Computed values

Within r2SCAN, scheelite-type YVO₄ [I4₁/a] is found to have a centroid of the Y-projected phonon DOS of 175 cm-1, a centroid of the V-projected phonon DOS of 406 cm-1 and a centroid of the O-projected phonon DOS of 441 cm-1. full-Heusler Co₂TiGa was studied in r2SCAN, where its centroid of the Co-projected phonon DOS equals 209 cm-1, its centroid of the Ti-projected phonon DOS equals 259 cm-1 and its centroid of the Ga-projected phonon DOS equals 194 cm-1. Sr₂ZnPtO₆ (strontium zinc platinum oxide) [R3̄] was studied in r2SCAN, where its centroid of the Sr-projected phonon DOS equals 121 cm-1, its centroid of the Zn-projected phonon DOS equals 173 cm-1, its centroid of the Pt-projected phonon DOS equals 194 cm-1 and its centroid of the O-projected phonon DOS equals 368 cm-1. Within r2SCAN, Cu2SnF8 [C2/m] is found to have a centroid of the Cu-projected phonon DOS of 201 cm-1, a centroid of the Sn-projected phonon DOS of 217 cm-1 and a centroid of the F-projected phonon DOS of 301 cm-1. Within r2SCAN, Hf3ZrO8 [I-42m] is found to have a centroid of the Hf-projected phonon DOS of 148 cm-1, a centroid of the Zr-projected phonon DOS of 219 cm-1 and a centroid of the O-projected phonon DOS of 457 cm-1. Within r2SCAN, Si₂BAs [I4̄2d] is found to have a centroid of the Si-projected phonon DOS of 356 cm-1, a centroid of the B-projected phonon DOS of 619 cm-1 and a centroid of the As-projected phonon DOS of 206 cm-1. Within r2SCAN+rVV10, Mn₃Si₂Te₆ [P3̄1c] is found to have a centroid of the Mn-projected phonon DOS of 119 cm-1, a centroid of the Si-projected phonon DOS of 331 cm-1 and a centroid of the Te-projected phonon DOS of 100 cm-1. Within r2SCAN+rVV10, LiBa₂GaS₄ (lithium barium gallium sulfide) [P2₁/m] is found to have a centroid of the Li-projected phonon DOS of 325 cm-1, a centroid of the Ba-projected phonon DOS of 85 cm-1, a centroid of the Ga-projected phonon DOS of 185 cm-1 and a centroid of the S-projected phonon DOS of 211 cm-1. Mg6Sn2Si [Immm] was studied in r2SCAN, where its centroid of the Mg-projected phonon DOS equals 202 cm-1, its centroid of the Sn-projected phonon DOS equals 112 cm-1 and its centroid of the Si-projected phonon DOS equals 234 cm-1. B2 CsAu was studied in r2SCAN, where its centroid of the Cs-projected phonon DOS equals 53 cm-1 and its centroid of the Au-projected phonon DOS equals 35 cm-1. Sn₂P₂Se₆ [P2₁/c] was studied in r2SCAN+rVV10, where its centroid of the Sn-projected phonon DOS equals 68 cm-1, its centroid of the P-projected phonon DOS equals 371 cm-1 and its centroid of the Se-projected phonon DOS equals 129 cm-1. Within r2SCAN, CsPdF₃ (cesium palladium fluoride) [Pm3̄m] is found to have a centroid of the Cs-projected phonon DOS of 78 cm-1, a centroid of the Pd-projected phonon DOS of 165 cm-1 and a centroid of the F-projected phonon DOS of 236 cm-1.